Simulation summary

We ran DFT-PBE on a neutral vacancy on the C sublattice (V_C) in B3 TiC (Ti-rich environment, 32 atoms per supercell) (remark: doubtful: it includes the strain energy of another functional's geometry) and found that its defect formation energy is 0.1 eV.